Computed values

## Y₂Ir₂Ge [C2/c, no. 15], (101) slab
DFT-r2SCAN results
work function: 3.6 eV

## CePd₂Al₂ [P4/nmm, no. 129], (100) slab
DFT-r2SCAN results
work function: 3.9 eV

## double perovskite Ba₂CuOsO₆, (112) slab
DFT-r2SCAN results
work function: 4.5 eV

## Zr₅Rh [Cmcm, no. 63], (101) slab
DFT-r2SCAN results
work function: 3.9 eV

## orthorhombic Fe3B [Pnma], (111) surface
DFT-r2SCAN results
work function: 4.0 eV

## Sc₄TiN₅ [C2/m, no. 12], (101) slab
DFT-r2SCAN results
work function: 2.5 eV

## Zr₅Sn₃ [P6₃/mcm, no. 193], (101̄2) slab
DFT-r2SCAN results
work function: 4.0 eV

## CaCu₆As₄ [I4/mmm, no. 139], (103) slab
DFT-r2SCAN results
work function: 3.7 eV